{"compound": "SrBiAlTiO6", "space_group": "R3", "method": "r²SCAN", "density [g/cm³]": 6.78, "energy above competing phases [meV/atom]": 46, "cohesive energy [eV/atom]": 5.78}
{"compound": "LiGdHg7Cd7Te8Se8", "space_group": "P1", "method": "r2SCAN+rVV10", "remark": "the magnetic order is undecided", "largest atomic moment [μB]": 6.99, "magnetisation [T]": 0.08, "lead of parallel spins over the best other order [meV per magnetic atom]": 0.0}
{"compound": "Pt8Be(301)", "space_group": "I4/mmm", "method": "r²SCAN", "surface energy [J/m2]": 1.6}
{"compound": "VOs(211)", "space_group": "Pm-3m", "method": "r²SCAN", "work function [eV]": 4.2}
{"compound": "Ba2Th3O8(100)", "space_group": "P-1", "method": "r²SCAN", "surface energy [J/m2]": 0.7}
{"compound": "MgHg4Te5", "space_group": "I-4m2", "method": "HSE06 with spin-orbit coupling", "excess of the least direct gap over the band gap by HSE06 with spin-orbit coupling [eV]": 0.00, "narrowing of HSE06's band gap by spin-orbit coupling [eV]": 0.29}
{"compound": "chalcopyrite copper indium telluride(110)", "method": "r²SCAN", "ionization energy [eV]": 4.8}
{"compound": "YBiAsCl3", "space_group": "P-3", "method": "r2SCAN+rVV10", "calculated band gap [eV]": 1.1}
{"compound": "Zr15Ag2Hg2Sb", "space_group": "R-3c", "system": "neutral Hg vacancy, Hg-rich", "method": "r2SCAN+rVV10", "defect formation energy [eV]": 4.0}
{"compound": "L10 NbIr(201)", "method": "r²SCAN", "surface energy [J/m2]": 2.7}
{"compound": "Zr3SnO", "space_group": "Cmcm", "method": "r²SCAN", "elongation of the equilibrium shape": 1.18, "flatness of the equilibrium shape": 1.09, "share of the equilibrium shape on its main form of face [%]": 49, "mean surface energy of the equilibrium shape [J/m²]": 1.36, "formation energy of a 5 nm particle [eV per atom]": -1.209, "sphericity of the equilibrium shape": 0.92}
{"compound": "Cs3Cu2Br5", "space_group": "Pnma", "method": "HSE", "calculated least direct gap [eV]": 3.90, "calculated band gap with spin-orbit coupling [eV]": 3.87}